Calculated properties

alpha-Al2O3 [R-3c], Hf on Al's site next to Zr on Al's site, in its lowest form at each charge by r²SCAN (remark: not checked against measurements) => relaxation volume ΔV_rel of the +1 charge state, Fermi energy at the valence band edge 21.8 Å3, relaxation volume of the defect with charge +1, electron chemical potential at the CBM 29.8 Å3
3C-SiC [F-43m, cubic], Pt_{i}, in the lowest-energy configuration along its migration path by HSE06 (remark: a rival form or path lies close; not checked against measurements) => relaxation volume ΔV_rel of the +2 charge state, Fermi energy at the valence band edge 23.0 Å3, relaxation volume of the defect with charge +2, electron chemical potential at the CBM 22.2 Å3
monoclinic HfO2, Ta_{Hf}-Sc_{Hf}, charge-state-specific ground-state geometry by r²SCAN (remark: not checked against measurements) => Ω_rel at q = 0 -3.6 Å3, biaxial strain coefficient of the formation energy, (001) plane, tensile strain positive, charge state q = 0 63 meV/%, ∂E_form/∂ε for [100] uniaxial loading with free lateral relaxation, tensile strain positive, charge 0 17 meV/%
GaN, F_{i}-Mn_{Ga}, charge-state-specific ground-state geometry by DD-r²SCAN (remark: not checked against measurements) => relaxation volume ΔV_rel of the +1 charge state, Fermi energy at the valence band edge 6.5 Å3, relaxation volume of the defect with charge +1, electron chemical potential at the CBM 12.6 Å3, change in formation energy per unit tensile biaxial strain in the (001) plane for charge state +1 with the Fermi level at the valence band maximum -169 meV/%, strain sensitivity of the defect formation energy under [100] uniaxial tensile stress, signed minimum over orientations (q = +1, Fermi level at VBM) -63 meV/%, maximum strain derivative of the defect formation energy over orientations, uniaxial tension along [100], charge state +1, Fermi level at the VBM -45 meV/%